Relaxed structures from a DFT study of the Ta vacancy at the 1/2⟨111⟩ edge dislocation in Ta (Im-3m)

They can include metastable forms and reference structures, such as a clean host or a free molecule. Learned potentials proposed many of the starting structures, and made any amorphous part.

The defect in the perfect supercell (Ta215), relaxed in PBEsol with the first 40 atoms held:
215
Lattice="22.7373 0 0 11.3687 20.8855 4.0194 0 0 8.0389" pbc="T T T"
Ta 14.211 0 0
Ta 15.158 0 2.68
Ta 15.158 9.283 2.68
Ta 9.474 13.924 2.68
Ta 12.316 13.924 2.68
Ta 15.158 13.924 2.68
Ta 18 13.924 2.68
Ta 14.211 2.321 4.019
Ta 14.211 6.962 4.019
Ta 14.211 11.603 4.019
Ta 22.737 16.244 4.019
Ta 25.58 16.244 4.019
Ta 28.422 16.244 4.019
Ta 13.263 0 5.359
Ta 13.263 9.283 5.359
Ta 10.421 13.924 5.359
Ta 13.263 13.924 5.359
Ta 16.106 13.924 5.359
Ta 18.948 13.924 5.359
Ta 24.632 18.565 5.359
Ta 27.474 18.565 5.359
Ta 12.316 11.603 6.699
Ta 15.158 11.603 6.699
Ta 20.843 16.244 6.699
Ta 23.685 16.244 6.699
Ta 26.527 16.244 6.699
Ta 29.369 16.244 6.699
Ta 14.211 9.283 8.039
Ta 11.369 13.924 8.039
Ta 14.211 13.924 8.039
Ta 17.053 13.924 8.039
Ta 25.58 18.565 8.039
Ta 13.263 11.603 9.379
Ta 16.106 11.603 9.379
Ta 21.79 16.244 9.379
Ta 24.632 16.244 9.379
Ta 27.474 16.244 9.379
Ta 30.316 16.244 9.379
Ta 23.685 18.565 10.719
Ta 26.527 18.565 10.719
Ta 0.01 0.009 0.012
Ta 8.517 0.006 0.001
Ta 17.057 0.004 0.002
Ta 19.904 0.007 0.001
Ta 7.581 2.333 1.327
Ta 10.415 2.32 1.336
Ta 13.264 2.323 1.337
Ta 16.111 2.322 1.343
Ta 18.963 2.328 1.343
Ta 21.821 2.339 1.342
Ta 1.941 2.438 1.29
Ta 21.821 6.945 1.341
Ta 16.11 6.961 1.342
Ta 18.962 6.956 1.343
Ta 4.776 2.278 1.368
Ta 4.776 7 1.364
Ta 3.739 4.641 2.557
Ta 6.609 4.641 2.649
Ta 0.958 0.031 2.673
Ta 3.773 0.015 2.685
Ta 6.631 0.002 2.684
Ta 9.473 0 2.681
Ta 12.314 0.002 2.678
Ta 18.002 0.004 2.679
Ta 20.848 0.008 2.675
Ta 9.465 4.641 2.669
Ta 12.312 4.641 2.676
Ta 15.159 4.642 2.68
Ta 18.008 4.641 2.684
Ta 20.847 4.642 2.677
Ta 23.696 9.248 2.67
Ta 6.63 9.281 2.683
Ta 9.473 9.282 2.681
Ta 12.313 9.281 2.679
Ta 18.003 9.281 2.679
Ta 20.849 9.276 2.674
Ta 26.512 9.268 2.681
Ta 20.842 13.924 2.679
Ta 23.686 13.918 2.68
Ta 26.524 13.916 2.678
Ta 29.366 13.921 2.681
Ta 23.652 4.639 2.767
Ta 5.673 2.327 4.029
Ta 8.514 2.323 4.014
Ta 11.361 2.322 4.018
Ta 17.061 2.323 4.022
Ta 19.907 2.324 4.025
Ta 22.747 2.326 4.015
Ta 2.841 2.356 4.021
Ta 25.581 6.926 4.017
Ta 5.674 6.957 4.023
Ta 8.514 6.958 4.014
Ta 11.361 6.96 4.016
Ta 17.061 6.96 4.021
Ta 19.907 6.96 4.025
Ta 22.75 6.956 4.011
Ta 8.519 11.598 4.019
Ta 11.366 11.602 4.021
Ta 17.056 11.603 4.018
Ta 19.902 11.597 4.021
Ta 22.74 11.598 4.013
Ta 25.579 11.588 4.019
Ta 28.419 11.598 4.024
Ta 11.371 16.249 4.018
Ta 14.21 16.249 4.02
Ta 17.049 16.25 4.02
Ta 19.893 16.247 4.021
Ta 31.265 16.246 4.019
Ta 4.769 4.644 5.272
Ta 1.91 0.014 5.358
Ta 4.726 0.035 5.368
Ta 7.572 0.007 5.365
Ta 10.419 0.002 5.359
Ta 16.108 0.002 5.36
Ta 18.949 0 5.358
Ta 21.792 0.001 5.356
Ta 7.574 4.64 5.361
Ta 10.413 4.641 5.354
Ta 13.263 4.641 5.359
Ta 16.109 4.642 5.362
Ta 18.956 4.641 5.37
Ta 21.811 4.641 5.39
Ta 7.573 9.275 5.363
Ta 10.419 9.279 5.36
Ta 16.108 9.28 5.361
Ta 18.948 9.282 5.358
Ta 21.79 9.281 5.354
Ta 24.648 9.267 5.354
Ta 27.464 9.251 5.366
Ta 7.58 13.923 5.359
Ta 21.793 13.921 5.357
Ta 24.635 13.916 5.361
Ta 27.475 13.918 5.359
Ta 10.425 18.572 5.356
Ta 13.267 18.584 5.357
Ta 16.105 18.578 5.362
Ta 18.948 18.564 5.362
Ta 21.79 18.566 5.36
Ta 30.319 18.569 5.36
Ta 24.682 4.642 5.482
Ta 6.601 2.337 6.699
Ta 9.459 2.326 6.695
Ta 12.311 2.322 6.697
Ta 15.157 2.323 6.701
Ta 18.006 2.322 6.703
Ta 20.841 2.332 6.712
Ta 23.646 2.282 6.675
Ta 3.743 6.845 6.749
Ta 6.601 6.944 6.697
Ta 20.84 6.95 6.711
Ta 9.459 6.954 6.696
Ta 12.311 6.961 6.696
Ta 15.158 6.96 6.702
Ta 18.007 6.962 6.702
Ta 23.646 7.005 6.671
Ta 6.627 11.595 6.702
Ta 9.471 11.599 6.699
Ta 18 11.602 6.699
Ta 20.842 11.604 6.697
Ta 23.685 11.59 6.697
Ta 26.523 11.584 6.701
Ta 9.473 16.245 6.699
Ta 17.998 16.247 6.702
Ta 12.315 16.25 6.699
Ta 15.156 16.252 6.698
Ta 3.739 2.441 6.753
Ta 2.84 0.04 8.04
Ta 5.671 0.008 8.027
Ta 11.365 0.002 8.036
Ta 5.547 4.639 8.022
Ta 8.491 4.64 8.036
Ta 11.358 4.64 8.034
Ta 14.211 4.641 8.039
Ta 17.063 4.642 8.043
Ta 19.93 4.643 8.041
Ta 25.581 9.242 8.037
Ta 5.674 9.274 8.026
Ta 8.518 9.276 8.038
Ta 11.364 9.279 8.037
Ta 17.057 9.28 8.041
Ta 19.904 9.277 8.037
Ta 8.526 13.922 8.039
Ta 19.897 13.921 8.038
Ta 22.741 13.919 8.038
Ta 25.58 13.919 8.038
Ta 28.419 13.919 8.04
Ta 11.371 18.57 8.034
Ta 14.211 18.581 8.039
Ta 17.05 18.57 8.045
Ta 19.888 18.571 8.038
Ta 22.735 18.565 8.04
Ta 28.424 18.566 8.038
Ta 31.271 18.57 8.039
Ta 22.874 4.643 8.056
Ta 22.75 9.275 8.051
Ta 24.682 6.842 9.325
Ta 7.581 6.95 9.366
Ta 10.415 6.961 9.374
Ta 13.264 6.96 9.376
Ta 7.58 11.604 9.378
Ta 10.421 11.603 9.378
Ta 18.952 11.599 9.379
Ta 21.795 11.597 9.375
Ta 24.636 11.584 9.376
Ta 27.474 11.591 9.38
Ta 10.424 16.246 9.377
Ta 16.104 16.25 9.378
Ta 18.948 16.244 9.38
Ta 13.266 16.252 9.38
Ta 12.316 18.577 10.717
Ta 15.154 18.584 10.721
Ta 17.995 18.572 10.722
Ta 20.839 18.569 10.718
Ta 29.369 18.566 10.719
Ta 32.21 18.564 10.719
